Calculated properties

CHGNet 0.3.0 (machine-learned potential) predicts that Fe3Ge [Fm-3m] (remark: without LO-TO splitting) has a maximum zone-center phonon frequency (no LO-TO splitting) of 123 1/cm.
HSE06 predicts that AlGa₂AsSe₃ [No. 8] has a mean atomic volume of 24.8 Å3/atom.
r2SCAN predicts that AlZnSc₂ [No. 225] has an electron-phonon resistivity at 300 K of 21.2 μΩ·cm.
PBEsol gives SnZnNa₂STe₃ [No. 8] a near-Fermi-level density of states (DOS, window half-width ≈ 0.2 eV) of 0.084 states/eV per atom.
AM05 predicts that MoTi₅C₃N₃ [No. 156] has a mean atomic volume of 9.6 Å3/atom.
When GaAs (F-43m) is measured, the band gap is 1.4 eV (zincblende). HSE06 gives zinc-blende gallium arsenide a computed band gap of 1.39 eV.
PBEsol gives PbAlO₃ [No. 162] (+0.5% uniaxial strain along [11-20]) a mean atomic volume of 15.0 Å3/atom.
r2SCAN predicts that As₂TlO₄F [No. 12] (remark: doubtful: it relaxed to a cell whose proportions differ from the given one's by over 8%; without LO-TO splitting) has a maximum zone-center phonon frequency (no LO-TO splitting) of 667 1/cm.